## orthorhombic Pt1 Si1 Ta1 (Pnma, #62)
GGA-PBEsol results
DOS within ~0.4 eV of EF: 0.521 states/eV per atom

## monoclinic Ca2 Pt9 Sr1 (C2/m, #12), point defect Hf_Ca, 1/6 substitution
r2SCAN+SOC results
DOS within ~0.4 eV of EF: 0.579 states/eV per atom

## Ba2Pd4Zn3Ga (P-4m2), neutral Zn-on-Pd antisite (site 3 of 3), 30-atom cell
r2SCAN meta-GGA results
DOS within ~0.4 eV of EF: 0.443 states/eV per atom

## tetragonal Al4 Ir5 Ta1 (P4/mmm, #123), neutral point defect Al_Ir (8-fold site), supercell of 40 atoms
r2SCAN meta-GGA results
DOS within ~0.4 eV of EF: 0.224 states/eV per atom

## SrCo3B2 (P6/mmm), neutral Co vacancy, 36-atom cell
HSE06 hybrid DFT results
DOS within ~0.4 eV of EF: 0.164 states/eV per atom

## orthorhombic Mo3 Re1 S6 Se2 (Imm2, #44)
r2SCAN+D3(BJ)-ATM results
DOS within ~0.4 eV of EF: 0.262 states/eV per atom

## SrIr2In2 (I4/mmm), Cd substituting for In, 1 in 10
r2SCAN meta-GGA results
DOS within ~0.4 eV of EF: 0.480 states/eV per atom

## cubic Fe4 Mn1 Ti1 (F-43m, #216)
GGA-PBEsol results
DOS within ~0.4 eV of EF: 0.972 states/eV per atom
spin polarisation near the Fermi level: 12.63 %
maximum site-projected spin moment: 3.238 Bohr magnetons

## rhombohedral Mn1 Pt2 Sn4 (R-3m, #166), point defect Co_Pt, 1/8 substitution
DFT-LDA results
DOS within ~0.4 eV of EF: 0.454 states/eV per atom
spin polarisation near the Fermi level: -18.00 %
total spin magnetic moment of the cell: 13.83 Bohr magnetons
maximum site-projected spin moment: 3.398 Bohr magnetons

## La2Mn4RhB4 (Fmmm)
GGA-PBEsol results
DOS within ~0.4 eV of EF: 0.682 states/eV per atom
spin polarisation near the Fermi level: -21.65 %
maximum site-projected spin moment: 1.899 Bohr magnetons
excess enthalpy over a mechanical mixture of Fmmm La2Mn5B4 and Fmmm La2Rh5B4: -21.62 meV/atom

## hexagonal Ga1 Mg1 Pt2 (P6_3/mmc, #194), neutral point defect Pt_i, supercell of 32 atoms
SCAN results
DOS within ~0.4 eV of EF: 0.359 states/eV per atom

## D022 TaAl3
BLYP results
DOS within ~0.4 eV of EF: 0.179 states/eV per atom

## orthorhombic Au1 Cu4 La2 Si3 (C222, #21)
HSE06 hybrid DFT results
DOS within ~0.4 eV of EF: 0.320 states/eV per atom

## Ta2MoAlN2 (P21/m), neutral N vacancy (next to 1 Mo and 5 Ta), 24-atom cell
DFT-LDA results
DOS within ~0.4 eV of EF: 0.387 states/eV per atom

## tetragonal Co5 Ir3 (I4/mmm, #139)
r2SCAN+rVV10 results
DOS within ~0.4 eV of EF: 1.036 states/eV per atom
spin polarisation near the Fermi level: -38.83 %
maximum site-projected spin moment: 2.075 Bohr magnetons

## tetragonal Nb1 Pt8 (I4/mmm, #139), neutral point defect O_i, supercell of 27 atoms
HISS results
DOS within ~0.4 eV of EF: 0.530 states/eV per atom

## TaIrSi (Pnma)
vdW-DF3-opt2 results
DOS within ~0.4 eV of EF: 0.318 states/eV per atom

## orthorhombic N4 Sc3 Zr1 (Cmmm, #65), neutral point defect Vac_Sc (site 2 of 2), supercell of 32 atoms
GGA-PBEsol results
DOS within ~0.4 eV of EF: 0.084 states/eV per atom

## SrRh6As4 (P-6m2), neutral Rh vacancy (11-fold site), 33-atom cell
GGA-PBEsol results
DOS within ~0.4 eV of EF: 0.460 states/eV per atom

## orthorhombic Al1 O4 W1 (Cmmm, #65), point defect Si_O (next to 1 Al and 2 W), doped with 6.25% silicon
r2SCAN+SOC results
remark: doubtful: the average over energy may be far from the value at the Fermi level itself, and can even change the other way
DOS within ~0.4 eV of EF: 0.077 states/eV per atom

## tetragonal Cu2 Se4 Si1 (I-42m, #121), neutral point defect Vac_Cu, supercell of 35 atoms
r2SCAN meta-GGA results
DOS within ~0.4 eV of EF: 0.733 states/eV per atom

## trigonal ordered Hf1.5Zr1.5C2N (P-3m1, #164)
vdW-DF2 results
DOS within ~0.4 eV of EF: 0.195 states/eV per atom

## HfTi4Te10 (P-3m1), Se substituting for Te (site 5 of 5), 1 in 30
r2SCAN+rVV10 results
DOS within ~0.4 eV of EF: 0.450 states/eV per atom

## In7Sn5 (Pmm2)
GGA-PBEsol results
DOS within ~0.4 eV of EF: 0.459 states/eV per atom

## tetragonal Al1 Ir2 Mo1 (P4/mmm, #123)
HISS results
DOS within ~0.4 eV of EF: 0.194 states/eV per atom

## MnNi3S4 (P-43m), Se substituting for S, 1 in 16
GGA-PBEsol results
DOS within ~0.4 eV of EF: 0.577 states/eV per atom

## monoclinic Ba3 Pd2 Zn4 (C2/m, #12), point defect Ni_Zn (next to 1 Pd and 2 Zn), 1/12 substitution
r2SCAN meta-GGA results
DOS within ~0.4 eV of EF: 0.582 states/eV per atom

## TiNb7Al4C4 (P3m1), Ge substituting for C (site 2 of 4), 25% Ge
HSE06 hybrid DFT results
DOS within ~0.4 eV of EF: 0.356 states/eV per atom

## hexagonal In3 Pd2 Pt1 Ti3 (P-62m, #189)
GGA-PBEsol results
DOS within ~0.4 eV of EF: 0.712 states/eV per atom
spin polarisation near the Fermi level: 2.43 %
maximum site-projected spin moment: 0.311 Bohr magnetons

## Hf4Co7Ge6 (Im-3m), Ti substituting for Hf, 1 in 8
TM results
DOS within ~0.4 eV of EF: 0.561 states/eV per atom

## MgNi (P63/mmc), neutral Ni vacancy, 36-atom cell
TASK results
DOS within ~0.4 eV of EF: 0.629 states/eV per atom

## trigonal Al1 C1 Nb1 W1 (P-3m1, #164), point defect Hg_Al, 1/8 substitution
optB86b-vdW results
DOS within ~0.4 eV of EF: 0.427 states/eV per atom